First-principles data

crystal; space group; case; theory; remark; result
the gas-phase reaction GaMe2(NMe2) → GaHMe2 + MeN=CH2; -; -; CCSD(T)//PBE0-D3(BJ); not checked against measurements; enthalpy of reaction at 298 K 146.2 kJ mol⁻¹
amorphous indium gallium zinc oxide with an atomic ratio of In:Ga:Zn = 1:1:4; -; "H atom (neighbours Zn at 1.68 Å (which has 3 O), Zn at 1.70 Å (3 O); nearest O at 2.22 and 2.37 Å; H at 2.27 Å) at an O vacancy holding two H (charge +1; as two H on metals; the missing O was bonded to 1 In and 3 Zn; nearest metals Zn at 1.8 Å, Zn at 1.9 Å, Zn at 2.1 Å, In at 2.6 Å and Ga at 3.2 Å)"; DFT (r2SCAN); "a learned potential made the glass; this form is never the stable one in HSE06"; s-projected atomic spin population (PAW sphere) 0.140 electrons
polar orthorhombic (Pca21) ZrO2 with Ce on 6.25% of the cation sites; -; clamped to the polar phase's (001) plane at -3% biaxial strain, in its own lowest orientation, one quasi-random Zr30Ce2O64 cell; r2SCAN+rVV10; -; "mean Bader charge on Ce atoms 2.41 e; mean Bader charge on Zr atoms 2.69 e; mean Bader charge on O atoms -1.33 e"
reaction CoH2Cl(g) → CoHCl(g) + H(g); -; -; PBE0-D3(BJ)//ωB97X-D3(BJ); "not checked against measurements; a ground state's spin is unsure; a species has a lower, rearranged form"; D_0 0.45 eV
supported Sn cluster of 3 atoms on α-SiO2(101) (cristobalite) with 4.9 single SiOH/nm²; -; lowest form found, unreacted with the surface; rev-vdW-DF2; "the same calculation in r2SCAN+rVV10 missed its lab check; the flat form isn't level"; "energy gain per atom on clustering of isolated adatoms (positive if clustering is favorable) 1.37 eV; ΔE for detaching one adatom to infinite separation on the surface 2.35 eV"
bare (111) face of copper; -; "HfCl4 adsorbed on a full inhibitor layer of butylphosphonic acid (bound by BuPO3H2 → PC4H10O3* + ½ H2; 5.4 per nm²), 1.48 nm² cell"; r2SCAN+rVV10; not checked against measurements; molecular adsorption energy (negative if bound) -0.32 eV
adsorbate cyclo[CCHCHCHCH] on a HfN(100) slab with Hf and N both in the terminating layer; -; -; r2SCAN+rVV10//rev-vdW-DF2; "the same calculation in rev-vdW-DF2 missed its lab check; the program warned about an electronic state"; reaction energy of formation from gaseous CH4 and gaseous H2 5.09 eV
cubic C; Fd-3m, no. 227; Ge replacing C at the coherent twin interface with (111) twin plane, charge 0; PBEsol on r2SCAN geometries; not checked against measurements; segregation energy at the site closest to the fault plane (negative = bound) -0.307 eV
bare (0001) face of ruthenium; -; "reaction CoCp(CO)2 → C7H4CoO2* + H* (by C-H scission; CoCp(CO)2 = dicarbonyl(cyclopentadienyl)cobalt) at a full inhibitor layer of (dimethylamino)trimethylsilane (bound by SiMe3(NMe2) → SiC5H14N* + ½ H2; 1.9 per nm²), 1.57 nm² cell, gas at 10 Pa"; transition-state theory on rev-vdW-DF2//r2SCAN+rVV10; "not checked against measurements; from a constrained structure, not a true saddle; the inhibitors move aside, over an unknown barrier; the rate leaves out the wait in a deeper state, so may be far too fast; the top may be a constrained point on the way into the layer; with estimated vibrations"; "base-10 logarithm of the per-site net rate in s⁻¹ at 150 °C, assuming no competing reactions -9.9; base-10 logarithm of the per-site net rate in s⁻¹ at 250 °C, assuming no competing reactions -8.3; base-10 logarithm of the per-site net rate in s⁻¹ at 350 °C, assuming no competing reactions -7.1"
reaction Al(N(CH3)2)(CH3)2* → Al(N(CH3)2)(CH3)* + CH3* on Mo(110); -; -; r2SCAN+rVV10//rev-vdW-DF2; this method puts whole depositions too far uphill; reaction energy E_rxn, non-interacting separate adsorbates -0.51 eV
amorphous In-Ga oxide (In:Ga = 1:1); -; "Ga atom (bonded to 4 O; 3.64 Å from the defect) at an O vacancy holding two H (charge +2; as one H on metal and a hydroxyl; the missing O was bonded to 2 In and 1 Ga; nearest metals Ga at 1.9 Å, In at 2.3 Å, In at 2.3 Å, Ga at 3.6 Å and In at 3.7 Å)"; DFT (r2SCAN); "not checked against measurements; a learned potential made the glass; without the cell's charged background, about 0.2 eV higher per unit of positive charge; with the core hole its sign may differ"; "ΔE_B(Ga 1s, initial state) with respect to the pristine-film Ga average -0.34 eV; ΔE_B(Ga 1s, initial state) with respect to the same site in the defect-free cell -0.11 eV"
surface obtained by adsorbing 7.5 HCl per nm² on bare a-HfO2; -; 1.20 nm² cell; r2SCAN+rVV10; "a rebuilt layer, which a real surface needn't reach; from a provisional projection; one patch of a glass that a learned potential made"; "average ICOHP of the Cl-Hf bonds for added Cl coordinated to 2 Hf -3.09 eV; mean Cl-Hf bond order (ICOBI) for added Cl bonded to 2 Hf 0.46"
amorphous gallium-zinc oxide (5:1 Ga:Zn); -; "Zn atom (neighbours O at 1.99, 2.03, 2.21 and 2.42 Å; H at 1.82 Å; nearest metal Ga at 3.00 Å; 1.82 Å from the defect) at an O vacancy holding one H (charge 0; as H on metal; the missing O was bonded to 2 Ga and 1 Zn; nearest metals Ga at 1.9 Å, Ga at 2.0 Å, Zn at 2.3 Å, Ga at 3.2 Å and Ga at 3.3 Å)"; HSE06 on r2SCAN geometries; "a learned potential made the glass; it may ionize in a larger cell; this form is never the stable one in HSE06"; "s-projected atomic spin population (PAW sphere) 0.006 electrons; p-orbital spin population in the atom's PAW sphere 0.006 electrons; d-orbital spin population in the atom's PAW sphere 0.003 electrons"
the aqueous cleavage of the Ga-P bond of Ga(OH)2(H2O)-PH2 (a cluster model of GaP) by acid hydrolysis with H3O⁺; -; 2 further explicit waters, etchant at 1 mol/L, hydrolysis; DLPNO-CCSD(T)/CBS//B3LYP-D4 plus ωB97M-V/SMD solvation; "this method missed its lab check; includes the metal's uptake of water; the metal may hold too few waters"; "Gibbs energy change ΔG for forming the prereaction complex from the separated reactants at 25 °C -23.8 kJ mol⁻¹; Gibbs energy of the first transition state relative to the separated reactants (3 H transfers, 25 °C) 47.0 kJ/mol; ΔG of the product complex vs. separated reactants (25 °C) -19.2 kJ mol⁻¹"
clean Ge(100)-p(2×2) with buckled dimers; -; "Cl atom (bonded to Hf; one of 3 alike) of intact adsorbed HfCl4, coverage 0.78 per nm²"; r2SCAN ΔSCF on r2SCAN+rVV10 geometries; not checked against measurements; "ΔE_B(Cl 2p3/2) relative to Hf-bonded Cl in HfCl4 gas -2.82 eV; Cl 2p3/2 CLS in the initial-state approximation, relative to Cl bonded to Hf in isolated HfCl4 molecules -0.81 eV; final-state contribution to the Cl 2p3/2 core-level shift relative to Cl bonded to Hf in gas-phase HfCl4 -2.01 eV"
SiC (polytype 4H, P63mc) with 7.6×10²⁰ cm⁻³ of Sb impurities at 1.56% occupancy of the C sublattice; -; periodic array of neutral dopants, site beside 4 Si (hexagonal), at the undoped r2SCAN lattice, site symmetry 3m, no spin-orbit coupling; TASK on r2SCAN geometries; "not checked against measurements; another form is close in energy, and other methods may prefer it"; impurity potential seen by electrons 0.00 eV from E_C at a crystal momentum transfer of 1.18 Å⁻¹ (rms matrix element × V_cell) 180 eV Å³
WC; P-6m2; randomly placed W vacancies, 5.9 per 100 lattice sites, or 12% of the W sites; r2SCAN on PBEsol geometries; some light atoms bonded to each other; N(E_F) 0.27 states/(eV atom)
low-density a-InGaZnO4 model with ρ = 5.53 g·cm⁻³; -; O atom (of those within 4 Å) whose 1s level changes most at an O vacancy (charge 0); r2SCAN with a full core hole; "such values missed their lab check; a learned potential made the glass; some sites may ionize in a larger cell; some sites include a lasting rearrangement of the glass"; "average shift in the center of gravity of the O K-edge absorption spectrum relative to the same atom without the defect (16 sites) 0.05 eV; shift in the center of gravity of the O K-edge absorption spectrum relative to the same atom in the defect-free structure, lowest value among 16 sites -0.21 eV; change in centroid energy of an atom's O K-edge absorption on introducing the defect, highest of 16 sites 0.31 eV; O K-edge NEXAFS centroid shift scatter (1σ, N = 16 sites) 0.16 eV; mean O K-edge XAS centroid shift for the 3 sites bonded to 2 Ga and 1 Zn, relative to the same atom in the defect-free structure 0.06 eV; shift of the centroid of the O K-edge absorption (relative to the same atom without the defect, mean over the 5 sites where it's bonded to 1 In, 1 Ga and 1 Zn) -0.02 eV"
amorphous WO3 with 4.1 OH per nm² (a model of tungsten's native oxide); -; (benzene)(1,3-cyclohexadiene)ruthenium adsorbed, 1.46 nm² cell, gas at 10 Pa; transition-state theory on r2SCAN+rVV10; "not checked against measurements; one patch of a glass that a learned potential made"; log10 of the equilibrium fractional coverage by the intact molecule at 250 °C, ignoring reactions -5.7
Si(110) surface with all other sites capped by H; -; "band of the torsion of SiH bonded to Ge (mixed with the bend of H bonded to two Si; one mode per cell) at the reacting site after the step SiH2Cl* → SiH* + HCl(g) (at two bonded surface atoms (Ge-SiH2Cl and Ge-H)), 1.3 nm² cell"; DFT (PBEsol); "not checked against measurements; the product may have lower forms; rough, from few k-points"; integrated IR absorption intensity per cell, summed over both in-plane polarisations 22 km/mol
adlayer of Cp on N-terminated ε-TaN(10-11); -; 1.12 nm² cell; RPBE//rev-vdW-DF2; "not checked against measurements; lies above a mixture of thinner and denser layers in rev-vdW-DF2"; E_f per adsorbate at 2.7 nm⁻² (average, referenced to CH4(g) and H2(g)) 5.88 eV
β-Si3N4(0001) with 6.0 OH/nm² and 6.0 NH/nm²; -; "reaction N-H* + Hf(NMe2)4 → N-Hf(NMe2)3* + HNMe2 (Hf(NMe2)4 = tetrakis(dimethylamido)hafnium) at a full inhibitor layer of bis(dimethylamino)dimethylsilane (bound by SiMe2(NMe2)2 + H* → SiC4H12N* + C2H7N; 2.0 per nm²), less one molecule per cell,, 1.50 nm² cell"; ωB97M-V//r2SCAN+rVV10; "not checked against measurements; an unconfirmed saddle; other bonds change too; the slab has a lower form"; "energy of the transition state with respect to the separated reactants 0.64 eV; activation barrier from the adsorbed state 1.84 eV; ΔE_TS = E_TS(with inhibitor) − E_TS(without inhibitor), best site on each surface 1.04 eV"
gas-phase reaction AlCl3 → AlCl2 + Cl; -; -; a collision-limit estimate on ωB97M-V//PBE0-D3(BJ) with Lindemann falloff; not checked against measurements; log10 of the upper-bound rate coefficient in s⁻¹ (300 °C, 100 Pa N2 buffer gas) -30.4
a vacancy of N at the 180° domain wall on (21-30) in wurtzite AlN; -; an IDB* with a kink every 2½ cells, whose step moves those kinks, charge +1, one defect per 82 Å² of wall; r2SCAN+rVV10; "not checked against measurements; uncorrected for its images' field, which can attract the wall"; "ΔE‡ of the domain-wall step through the defect, easier direction 0.627 eV; barrier to the wall stepping through the defect in the less favorable direction 0.628 eV; overall energy barrier for the domain wall to pass the defect, easier direction 1.257 eV; overall DW propagation barrier across the defect site (harder direction) 1.291 eV"
tetragonal IrO2; P42/mnm, no. 136; migration of the fluorine interstitial, in the slowest direction, within the (001) plane; r2SCAN+rVV10 + harmonic transition-state theory on rescaled r2SCAN geometries and vibrations; "not checked against measurements; most of the impurity would be trapped at vacancies, so a measured diffusivity would be lower"; "log₁₀[D(100 °C)/(m² s⁻¹)] -37.3; log₁₀[D(400 °C)/(m² s⁻¹)] -23.4; log₁₀[D(800 °C)/(m² s⁻¹)] -17.0; diffusion E_a (local Arrhenius slope, 400 °C) 2.31 eV; log10 of the diffusion pre-exponential factor D_0 (m²/s) at 400 °C -6.1"
the Σ59 (7-13)[11-2] symmetric tilt grain boundary in fluorite NiSi2; -; -; r2SCAN + Landauer transport; this method missed its lab check on pure metals' clean boundaries; "area-specific resistance 3.99 fΩ m²; mean electron reflection probability 68.1 %; areal Landauer conductance 0.1705 ×10¹⁵ S/m²"
N-decorated O vacancy near the interface of amorphous SiO2 on amorphous InGaZnO4; -; 0.7 Å into the amorphous InGaZnO4 from interface 2; hybrid DFT (HSE06); one site in one model; "spin-only total magnetic moment of the supercell, charge state +2 1 μ_B; nearest-neighbor distance of the N atom, to O, charge state +2 1.324 Å; IAO charge on the nitrogen atom (q = +2) -0.32 e; largest Hirshfeld atomic magnetic moment, on N, in charge state +2 0.61 μ_B"
an adlayer of atomic C on Si-terminated tetragonal MoSi2(112); -; 1.24 nm² cell; RPBE//rev-vdW-DF2; "not checked against measurements; the surface itself rearranges; may be far too high, as forms that rebuild the surface were set aside"; "E_f per adsorbate at 7.3 nm⁻² (average, referenced to CH4(g) and H2(g)) 2.67 eV; E_f per adsorbate at 8.9 nm⁻² (average, referenced to CH4(g) and H2(g)) 2.72 eV"
insertion channel of the gas-phase SiCl2 + SiH2I2 reaction leading to SiHCl2SiHI2; -; -; r2SCAN-D4//ωB97X-D3(BJ); the same calculation in ωB97M-V missed its lab check on activation energies; activation enthalpy ΔH‡ at 298 K for the singlet pathway from isolated reactants 35.6 kJ mol⁻¹
hydroxylated α-Al2O3(0001), with 15.3 bridging OH per nm²; -; reaction O-H* + W(NtBu)2(NMe2)2 → O-W(NtBu)2(NMe2)* + HNMe2 (first ligand exchange), 1.37 nm² cell; HSE06-D3(BJ)//r2SCAN+rVV10; "r2SCAN+rVV10 missed its lab check on barriers; a lower path may exist; includes a rearrangement after desorption"; effective energy barrier including the desorption step (largest climb from any state to any later state) 0.78 eV
F_O at the 180° (11-20) DW in R3c-LiNbO3; -; the Y wall, charge +1, defect at (0.625, 0.875, 0.25) of the non-polar parent's rhombohedral cell, one defect per 82 Å² of wall; HSE06 on r2SCAN+rVV10 geometries; "not checked against measurements; uncorrected for its images' field, which can attract the wall"; "ΔE‡ of the domain-wall step through the defect, easier direction 0.097 eV; barrier to the wall stepping through the defect in the less favorable direction 0.220 eV; overall energy barrier for the domain wall to pass the defect, easier direction 0.426 eV; overall DW propagation barrier across the defect site (harder direction) 0.446 eV"
reactant complex of the gas-phase ligand exchange Ru(MeCp)2 + AlH3 → RuH(MeCp) + AlH2(MeCp); -; singlet; ωB97X-D3(BJ); -; "r_Ru–C (bond cleaved in the reaction) 2.15 Å; Ru-C Mayer bond order (bond broken by the reaction) 2.31; r_Al–H (bond cleaved in the reaction) 1.59 Å; Al-H Mayer bond order (bond broken by the reaction) 0.95; Ru–H separation for the bond created by the reaction 4.66 Å; Mayer bond order (MBO) of the Ru–H bond created during the reaction 0.00"